Relaxed structures from a DFT study of interstitial Na at the threading mixed (a+c) dislocation in AlN (P63mc)

They can include metastable forms and reference structures, such as a clean host or a free molecule. Learned potentials proposed many of the starting structures, and made any amorphous part.

The defect in the dipole's cell (Al336N336Na, charge -2, net moment 1 μB), relaxed in r2SCAN:
673
Lattice="18.421 -18.8895 1.8583 18.7425 18.8895 -2.6399 0 0 9.9566" pbc="T T T"
N 21.319 8.985 -1.511
N 22.912 11.653 -1.515
Al 27.479 7.24 -1.385
N 19.855 11.701 -1.386
N 16.725 11.764 -1.431
Al 25.938 9.852 -1.247
Al 13.472 9.997 -1.214
N 21.626 14.375 -1.227
Al 24.436 7.201 -1.069
N 18.595 14.425 -1.15
N 15.534 14.529 -1.114
Al 26.068 4.565 -1.042
Al 15.098 7.238 -1.023
Al 22.881 9.869 -0.978
Al 24.475 12.52 -0.988
Al 23.033 4.518 -0.852
Al 18.252 7.233 -0.888
Al 21.366 7.205 -0.906
Al 16.647 9.945 -0.936
Al 19.79 9.901 -0.87
Al 15.161 12.705 -0.867
N 20.451 17.111 -0.904
Al 27.894 2.012 -0.822
Al 16.822 4.539 -0.814
Al 19.949 4.531 -0.782
Al 21.426 12.572 -0.78
N 17.385 17.186 -0.84
Al 24.833 1.842 -0.708
Al 18.324 12.614 -0.733
Al 34.533 1.068 -0.577
Al 31.388 1.204 -0.649
Al 18.662 1.838 -0.599
Al 21.749 1.828 -0.63
Al 29.509 -0.495 -0.537
Al 20.156 15.296 -0.498
Al 17.123 15.357 -0.436
Al 28.34 -3.592 -0.162
Na 30.846 -2.8 -0.183
N 31.922 4.732 -0.232
Al 18.966 18.032 -0.186
Al 9.447 0.464 -0.069
Al 33.415 3.717 -0.055
N 7.09 4.406 -0.021
Al 6.568 0.785 0.073
Al 3.516 0.876 0.1
Al 13.17 -3.672 0.241
Al 30.223 -6.15 0.28
N 8.814 7.07 0.26
Al 5.43 3.538 0.397
N 28.973 4.654 0.362
N 10.364 9.855 0.358
N 10.373 4.267 0.461
N 27.438 7.249 0.497
Al 8.621 3.438 0.596
N 11.957 7.115 0.61
N 25.9 9.879 0.638
Al 11.762 -6.371 0.725
N 8.734 -4.669 0.657
Al 30.567 3.903 0.728
Al 7.179 6.198 0.679
N 13.51 9.963 0.707
N 7.181 -7.28 0.816
N 26.059 4.545 0.84
N 24.417 7.205 0.818
N 13.67 4.424 0.943
Al 29.018 6.399 0.929
N 15.119 7.214 0.891
N 22.859 9.886 0.914
N 24.427 12.561 0.9
Al 10.25 -9.022 0.998
Al 10.282 -3.871 1.024
N 23.041 4.507 1.042
Al 10.357 6.129 1.008
N 18.266 7.223 1.016
N 21.366 7.204 0.99
N 16.666 9.944 0.973
N 19.787 9.91 1.03
N 15.172 12.711 1.041
N 32.77 -1.489 1.09
N 27.937 1.931 1.071
N 16.844 4.514 1.094
N 19.965 4.517 1.119
Al 11.924 8.987 1.128
Al 27.472 9 1.066
N 21.395 12.6 1.117
Al 8.749 -6.417 1.227
N 5.858 -4.58 1.2
N 31.418 1.363 1.248
N 24.853 1.819 1.191
N 18.311 12.633 1.171
N 29.592 -0.615 1.324
N 34.537 1.092 1.325
N 12.495 1.625 1.319
N 15.592 1.78 1.298
N 18.681 1.818 1.303
N 21.767 1.811 1.27
Al 25.987 6.331 1.322
Al 13.5 11.826 1.281
N 26.631 -0.85 1.421
Al 27.643 3.726 1.398
Al 13.548 6.279 1.389
Al 24.413 8.976 1.391
Al 15.06 9.057 1.438
N 20.104 15.337 1.397
N 7.816 -1.969 1.518
N 17.41 -0.901 1.55
N 20.483 -0.892 1.497
N 23.557 -0.893 1.458
Al 12.15 3.458 1.522
Al 22.928 6.304 1.547
N 17.071 15.394 1.459
Al 32.658 -3.29 1.623
N 4.766 -1.833 1.644
N 11.316 -1.325 1.634
N 14.335 -0.98 1.629
Al 24.616 3.626 1.628
Al 16.702 6.339 1.584
Al 19.832 6.324 1.632
Al 18.215 9.031 1.592
Al 21.334 8.992 1.571
Al 22.924 11.648 1.574
Al 16.688 11.751 1.635
N 22.324 -14.389 1.72
N 19.196 -3.598 1.725
N 22.265 -3.608 1.676
N 25.352 -3.592 1.689
N 28.486 -3.524 1.748
Al 15.31 3.604 1.7
Al 21.541 3.619 1.736
Al 19.842 11.691 1.693
N 18.922 18.077 1.709
N 19.218 -14.323 1.752
N 20.897 -6.312 1.84
N 24.005 -6.33 1.84
Al 7.41 -3.749 1.758
Al 34.363 -0.725 1.768
Al 31.358 -0.513 1.845
N 9.418 0.494 1.794
Al 26.463 0.98 1.826
Al 18.438 3.632 1.76
N 33.397 3.79 1.814
N 16.16 -14.256 1.92
N 24.06 -11.75 1.908
N 20.921 -11.685 1.87
N 19.409 -8.987 1.949
N 22.518 -9.027 1.899
N 17.818 -6.295 1.949
N 27.138 -6.303 1.947
N 16.147 -3.618 1.854
Al 20.26 0.92 1.947
Al 23.352 0.921 1.898
Al 29.559 1.324 1.883
Al 18.547 14.405 1.933
Al 21.6 14.358 1.859
Al 18.865 -17.952 2.005
N 17.829 -11.636 1.987
N 25.654 -9.058 1.988
Al 4.441 -3.641 2.026
N 6.575 0.823 1.962
N 3.534 0.904 1.998
Al 14.117 0.852 2
Al 17.179 0.916 1.973
Al 15.43 14.513 1.964
N 16.334 -8.964 2.138
N 13.143 -3.748 2.106
Al 22.058 -1.793 2.134
Al 25.146 -1.768 2.112
Al 28.252 -1.686 2.081
Al 33.039 2.013 2.071
Al 20.734 -15.289 2.24
N 14.765 -6.331 2.189
N 30.321 -6.245 2.208
Al 18.985 -1.788 2.182
Al 11.176 0.535 2.176
Al 20.414 17.088 2.173
Al 17.348 17.157 2.244
Al 17.674 -15.229 2.336
N 14.775 -11.581 2.271
Al 20.758 -4.503 2.338
Al 23.844 -4.506 2.323
Al 15.926 -1.809 2.272
Al 9.491 -1.471 2.343
Al 6.369 -1.011 2.305
N 5.451 3.571 2.304
Al 22.46 -12.62 2.421
Al 22.463 -7.218 2.448
Al 17.709 -4.495 2.438
Al 26.967 -4.46 2.391
Al 12.891 -1.959 2.398
Al 3.285 -0.916 2.386
Al 19.366 -12.573 2.465
Al 20.96 -9.903 2.497
Al 24.074 -9.943 2.516
N 13.261 -8.965 2.468
Al 19.376 -7.196 2.507
Al 25.59 -7.221 2.508
N 8.638 3.444 2.489
N 30.434 3.695 2.5
Al 17.885 -9.874 2.624
N 11.712 -6.338 2.603
N 7.2 6.21 2.587
Al 16.31 -12.527 2.668
N 11.722 -11.591 2.697
Al 27.215 -9.973 2.685
Al 16.329 -7.193 2.694
Al 28.741 -7.17 2.709
Al 14.704 -4.544 2.655
Al 30.117 -4.409 2.674
Al 8.2 1.604 2.657
Al 5.123 1.746 2.679
Al 2.046 1.811 2.703
N 10.154 -3.655 2.793
N 28.966 6.335 2.81
Al 14.836 -9.841 2.9
N 10.201 -8.994 2.879
Al 31.961 4.606 2.851
N 10.41 6.121 2.93
N 27.428 8.967 2.949
Al 13.29 -7.206 3.025
Al 7.091 4.372 3.043
N 11.963 8.956 3.046
Al 13.306 -12.452 3.083
N 8.694 -6.36 3.106
Al 11.707 -4.554 3.119
N 25.934 6.298 3.207
N 13.541 11.811 3.191
Al 11.783 -9.855 3.29
N 27.543 3.649 3.265
N 13.582 6.254 3.299
Al 8.784 7.07 3.323
N 24.378 8.959 3.28
N 32.531 -3.249 3.396
N 12.137 3.459 3.415
N 22.89 6.282 3.442
N 15.089 9.043 3.35
Al 10.334 9.868 3.428
Al 10.264 -7.252 3.472
N 24.551 3.588 3.52
Al 10.408 4.302 3.543
Al 29.135 4.568 3.503
N 16.704 6.32 3.49
N 19.812 6.307 3.532
N 18.221 9.028 3.496
N 21.319 8.986 3.467
N 22.911 11.654 3.463
N 16.723 11.767 3.548
N 7.307 -3.661 3.622
N 34.319 -0.692 3.645
N 15.292 3.577 3.607
N 21.494 3.59 3.636
Al 27.498 7.212 3.592
N 19.851 11.706 3.593
N 31.355 -0.519 3.706
N 26.393 0.936 3.729
N 29.475 1.224 3.741
N 18.406 3.605 3.664
Al 11.94 7.14 3.671
Al 25.945 9.843 3.731
Al 8.854 -4.628 3.777
N 20.213 0.887 3.847
N 23.294 0.886 3.798
Al 13.477 9.99 3.771
N 18.562 14.436 3.83
N 21.614 14.379 3.751
N 18.881 -17.925 3.908
Al 7.229 -7.265 3.916
N 4.373 -3.592 3.915
N 14.091 0.813 3.895
N 17.143 0.88 3.872
N 33.028 2.062 3.939
Al 26.084 4.557 3.935
Al 24.443 7.197 3.909
N 15.454 14.535 3.861
N 22.011 -1.825 4.034
N 25.1 -1.801 4.012
N 28.213 -1.717 3.982
N 11.156 0.562 4.05
Al 13.646 4.474 4.004
Al 15.099 7.236 3.957
Al 16.648 9.946 4.043
Al 22.883 9.868 4
Al 24.476 12.517 3.99
N 20.75 -15.263 4.142
N 18.939 -1.823 4.08
Al 23.037 4.518 4.126
Al 18.253 7.233 4.09
Al 21.368 7.205 4.072
Al 19.79 9.904 4.107
Al 15.159 12.702 4.119
N 20.438 17.116 4.073
N 17.362 17.202 4.145
N 17.678 -15.2 4.228
N 20.714 -4.529 4.235
N 23.793 -4.535 4.222
N 15.883 -1.851 4.168
Al 32.72 -1.603 4.205
N 9.434 -1.367 4.242
N 6.313 -0.955 4.206
Al 27.88 1.98 4.189
Al 16.823 4.539 4.164
Al 19.95 4.531 4.197
Al 18.32 12.62 4.247
Al 21.425 12.573 4.199
N 22.466 -12.6 4.322
N 22.439 -7.232 4.349
Al 5.867 -4.601 4.3
N 17.658 -4.527 4.33
N 26.877 -4.492 4.282
N 12.871 -2.017 4.276
N 3.233 -0.867 4.283
Al 31.352 1.289 4.297
Al 21.747 1.827 4.348
Al 24.828 1.84 4.27
N 19.361 -12.553 4.36
N 20.946 -9.899 4.395
N 24.072 -9.945 4.421
N 19.342 -7.208 4.401
N 25.574 -7.246 4.416
Al 29.605 -0.58 4.409
Al 34.496 1.032 4.407
Al 12.496 1.697 4.389
Al 15.577 1.814 4.373
Al 18.661 1.837 4.379
N 17.858 -9.868 4.515
N 14.637 -4.582 4.537
N 29.879 -4.544 4.461
Al 23.543 -0.875 4.537
Al 26.623 -0.826 4.497
N 8.15 1.668 4.547
Al 20.139 15.299 4.478
Al 17.067 15.37 4.537
Al 17.393 -17.006 4.636
N 16.293 -12.503 4.552
N 27.224 -10.001 4.598
N 28.723 -7.25 4.615
N 16.28 -7.21 4.582
Al 7.759 -2.041 4.618
Al 17.396 -0.877 4.628
Al 20.467 -0.876 4.575
N 5.084 1.793 4.577
N 2.005 1.854 4.601
Al 4.73 -1.863 4.723
Al 11.287 -1.203 4.731
Al 14.323 -0.936 4.706
N 31.854 4.682 4.712
Al 19.247 -14.361 4.838
Al 22.341 -14.417 4.796
N 14.791 -9.854 4.784
Al 19.185 -3.584 4.806
Al 22.246 -3.595 4.752
Al 25.32 -3.578 4.759
Al 28.434 -3.534 4.831
Al 18.95 18.034 4.793
Al 20.932 -11.698 4.949
N 13.229 -7.236 4.908
Al 20.893 -6.302 4.918
Al 23.994 -6.317 4.912
Al 16.148 -3.595 4.941
Al 9.446 0.464 4.91
Al 33.392 3.722 4.922
Al 16.208 -14.302 5.013
N 13.251 -12.49 4.954
Al 24.055 -11.757 4.978
Al 19.419 -8.987 5.031
Al 22.514 -9.024 4.974
Al 17.823 -6.287 5.034
Al 27.129 -6.28 5.01
N 11.619 -4.636 4.986
N 7.088 4.405 4.957
Al 17.859 -11.654 5.074
Al 25.639 -9.05 5.055
Al 6.565 0.785 5.051
Al 3.51 0.876 5.079
N 11.735 -9.884 5.171
Al 16.356 -8.972 5.229
Al 13.169 -3.674 5.22
N 8.813 7.069 5.238
Al 14.784 -6.316 5.285
Al 30.25 -6.178 5.271
N 10.36 9.854 5.338
Al 14.818 -11.625 5.374
N 10.206 -7.287 5.351
Al 5.427 3.538 5.375
N 10.372 4.267 5.439
N 29.048 4.561 5.366
N 27.454 7.22 5.468
Al 13.301 -8.988 5.563
N 8.733 -4.673 5.636
Al 8.62 3.438 5.574
N 11.957 7.116 5.588
N 25.908 9.868 5.614
Al 11.763 -6.376 5.704
Al 7.178 6.197 5.657
N 13.511 9.969 5.691
Al 11.786 -11.637 5.804
N 7.183 -7.286 5.796
N 26.074 4.534 5.817
N 24.425 7.198 5.797
Al 30.625 3.688 5.85
N 13.67 4.424 5.921
Al 29.037 6.337 5.89
N 15.119 7.216 5.871
N 22.863 9.882 5.892
N 24.431 12.556 5.877
Al 10.255 -9.032 5.979
Al 10.282 -3.877 6.001
N 23.045 4.506 6.019
Al 10.357 6.13 5.986
N 18.266 7.223 5.994
N 21.369 7.202 5.968
Al 27.48 8.978 6.039
N 16.667 9.946 5.951
N 19.789 9.907 6.007
N 15.177 12.727 6.03
N 32.738 -1.526 6.077
N 31.229 1.83 6.068
N 27.931 1.894 6.081
N 16.844 4.515 6.073
N 19.966 4.517 6.097
Al 11.923 8.99 6.105
N 21.4 12.597 6.096
Al 8.751 -6.422 6.206
N 5.854 -4.581 6.179
N 21.764 1.811 6.248
N 24.846 1.817 6.17
N 18.319 12.63 6.151
N 29.584 -0.62 6.307
N 34.467 1.115 6.305
N 12.494 1.625 6.297
N 15.591 1.78 6.277
N 18.68 1.818 6.281
Al 25.997 6.321 6.298
Al 13.486 11.849 6.257
N 23.546 -0.893 6.436
N 26.605 -0.85 6.396
Al 27.659 3.697 6.37
Al 13.548 6.28 6.367
Al 24.418 8.971 6.368
Al 15.059 9.061 6.416
N 20.127 15.338 6.373
N 17.134 15.402 6.427
N 17.355 -16.964 6.531
N 7.814 -1.97 6.495
N 17.408 -0.901 6.528
N 20.479 -0.892 6.474
Al 12.15 3.458 6.5
Al 22.932 6.302 6.525
Al 21.337 8.99 6.549
Al 32.458 -3.369 6.614
N 4.761 -1.833 6.622
N 11.316 -1.324 6.612
N 14.334 -0.98 6.607
Al 24.622 3.624 6.604
Al 16.702 6.34 6.562
Al 19.833 6.324 6.609
Al 18.215 9.032 6.569
Al 22.929 11.644 6.552
Al 16.691 11.753 6.614
N 22.32 -14.391 6.699
N 19.21 -14.328 6.732
Al 7.409 -3.751 6.735
N 19.191 -3.599 6.703
N 22.253 -3.609 6.652
N 25.317 -3.596 6.661
N 28.368 -3.511 6.719
Al 34.305 -0.718 6.712
Al 15.31 3.604 6.678
Al 18.438 3.632 6.738
Al 21.542 3.619 6.714
Al 19.847 11.686 6.671
N 18.951 18.084 6.688
N 20.917 -11.687 6.848
N 20.894 -6.313 6.818
N 23.999 -6.333 6.819
N 16.145 -3.619 6.833
N 9.416 0.493 6.772
Al 26.449 0.973 6.808
Al 29.589 1.225 6.823
N 33.373 3.835 6.805
Al 21.614 14.355 6.836
N 16.15 -14.257 6.898
N 24.058 -11.752 6.885
N 19.407 -8.988 6.927
N 22.515 -9.03 6.877
N 17.815 -6.297 6.928
N 27.128 -6.309 6.926
N 6.572 0.822 6.94
Al 20.257 0.92 6.925
Al 23.347 0.92 6.876
Al 18.581 14.4 6.905
Al 15.51 14.55 6.941
Al 18.853 -17.959 6.988
N 17.824 -11.638 6.965
N 25.651 -9.063 6.965
Al 4.436 -3.642 7.003
Al 28.196 -1.689 7.049
Al 31.151 -1.255 6.983
N 3.526 0.905 6.976
Al 14.116 0.852 6.978
Al 17.178 0.916 6.951
Al 32.941 2.055 7.021
N 16.328 -8.97 7.117
N 13.142 -3.748 7.085
Al 22.05 -1.794 7.111
Al 25.127 -1.775 7.084
Al 20.729 -15.291 7.219
N 14.762 -6.333 7.168
N 30.308 -6.265 7.168
Al 18.982 -1.789 7.16
Al 11.175 0.535 7.154
Al 20.432 17.086 7.15
Al 17.39 17.161 7.204
Al 17.66 -15.239 7.312
N 14.761 -11.598 7.255
Al 20.751 -4.504 7.316
Al 23.823 -4.51 7.299
Al 15.925 -1.81 7.251
Al 9.491 -1.473 7.321
Al 6.367 -1.012 7.283
N 5.449 3.571 7.282
Al 19.361 -12.576 7.443
Al 22.457 -12.621 7.399
N 13.256 -8.97 7.445
Al 22.459 -7.222 7.426
Al 17.706 -4.497 7.416
Al 26.908 -4.47 7.354
Al 12.89 -1.96 7.376
Al 3.279 -0.916 7.363
Al 20.958 -9.905 7.476
Al 24.072 -9.946 7.493
Al 19.373 -7.198 7.485
Al 25.584 -7.229 7.483
Al 30.011 -4.357 7.454
N 8.637 3.443 7.466
Al 16.306 -12.53 7.648
Al 17.882 -9.876 7.602
N 11.711 -6.34 7.582
Al 14.703 -4.545 7.633
Al 8.198 1.604 7.635
N 30.428 3.844 7.638
N 7.199 6.208 7.565
N 11.718 -11.602 7.677
Al 27.213 -9.974 7.663
Al 16.327 -7.197 7.672
Al 28.738 -7.167 7.691
Al 5.119 1.745 7.656
Al 2.035 1.811 7.68
N 10.155 -3.656 7.769
N 28.936 6.394 7.77
Al 14.829 -9.852 7.877
N 10.203 -9.001 7.858
Al 31.967 4.692 7.86
N 10.409 6.121 7.908
N 27.418 8.984 7.924
Al 13.284 -12.503 8.047
Al 13.288 -7.21 8.003
Al 7.089 4.371 8.021
N 11.962 8.956 8.023
N 8.695 -6.364 8.083
Al 11.707 -4.555 8.097
N 27.523 3.664 8.237
N 25.928 6.304 8.188
N 13.522 11.831 8.171
Al 11.782 -9.867 8.271
N 13.581 6.255 8.277
Al 8.783 7.067 8.301
N 15.086 9.048 8.328
N 24.375 8.962 8.258
N 32.712 -3.13 8.422
N 12.137 3.46 8.393
N 22.887 6.281 8.42
Al 10.332 9.863 8.405
Al 10.265 -7.258 8.451
N 24.545 3.588 8.498
Al 10.408 4.302 8.522
Al 29.062 4.659 8.463
N 16.702 6.322 8.469
N 19.81 6.306 8.51
N 18.221 9.027 8.474
N 7.311 -3.663 8.598
N 34.407 -0.622 8.597
N 15.291 3.578 8.585
N 18.405 3.605 8.642
N 21.492 3.589 8.613
Al 11.939 7.14 8.649
N 31.316 -0.626 8.729
N 26.407 0.938 8.712
N 29.524 1.259 8.723
Al 8.856 -4.63 8.754
N 17.143 0.881 8.85
N 20.214 0.888 8.826
N 23.298 0.886 8.778
N 18.859 -17.921 8.889
Al 7.233 -7.273 8.892
N 4.383 -3.594 8.892
N 14.091 0.814 8.873
N 33.003 2.048 8.918
N 22.008 -1.824 9.013
N 25.091 -1.803 8.989
N 28.204 -1.718 8.962
N 11.157 0.562 9.028
Al 13.646 4.475 8.982
N 20.745 -15.263 9.119
N 15.883 -1.85 9.146
N 18.938 -1.822 9.058
N 17.666 -15.197 9.203
N 20.708 -4.529 9.213
N 23.775 -4.537 9.202
Al 32.903 -1.498 9.165
N 9.437 -1.369 9.22
N 6.318 -0.956 9.184
N 19.36 -12.553 9.337
N 22.465 -12.602 9.3
N 22.435 -7.235 9.327
Al 5.873 -4.605 9.277
N 29.773 -4.585 9.3
N 17.657 -4.525 9.308
N 26.817 -4.516 9.259
N 12.872 -2.015 9.254
N 3.245 -0.866 9.261
N 20.946 -9.9 9.373
N 24.07 -9.949 9.399
N 25.563 -7.257 9.393
N 19.341 -7.208 9.379
Al 12.497 1.698 9.367
Al 15.577 1.814 9.352
N 16.296 -12.492 9.533
N 17.86 -9.864 9.493
N 14.638 -4.579 9.515
Al 23.537 -0.874 9.517
Al 26.606 -0.827 9.484
N 8.152 1.669 9.525
Al 17.359 -17.002 9.605
N 27.221 -10.004 9.577
N 28.713 -7.255 9.602
N 16.282 -7.204 9.559
Al 7.762 -2.043 9.596
Al 17.396 -0.876 9.607
Al 20.465 -0.875 9.554
N 5.088 1.793 9.554
N 2.013 1.857 9.578
Al 22.237 -3.594 9.733
Al 25.29 -3.577 9.746
Al 4.738 -1.864 9.7
Al 11.288 -1.202 9.709
Al 14.324 -0.935 9.684
Al 19.241 -14.361 9.813
Al 22.338 -14.418 9.774
N 14.795 -9.836 9.76
Al 19.183 -3.583 9.785
N 13.255 -12.44 9.925
Al 20.932 -11.699 9.927
N 13.229 -7.229 9.886
Al 20.892 -6.302 9.896
Al 23.988 -6.32 9.89
Al 16.147 -3.594 9.92
Al 16.204 -14.291 9.991
Al 24.053 -11.76 9.956
Al 25.635 -9.056 10.035
Al 19.421 -8.986 10.009
Al 22.513 -9.025 9.953
Al 17.825 -6.284 10.012
Al 27.109 -6.3 9.99
N 11.618 -4.631 9.964
Al 17.862 -11.65 10.053
N 11.733 -9.865 10.151
Al 16.361 -8.964 10.206
Al 14.825 -11.6 10.342
N 10.204 -7.279 10.329
Al 14.786 -6.313 10.262
Al 13.303 -8.979 10.54
Al 11.774 -11.617 10.771
N 17.372 -16.943 11.502
